r²SCAN, harmonic predicts that LaIr2Ge2 [No. 129] (element: Ge) has a r2SCAN rms vibrational amplitude of Ge per Cartesian direction at 298 K of 0.075 Å.

r²SCAN, harmonic gives LaRu2Ge2 [No. 139] (element: Ge) a r2SCAN rms vibrational amplitude of Ge per Cartesian direction at 298 K of 0.07 Å.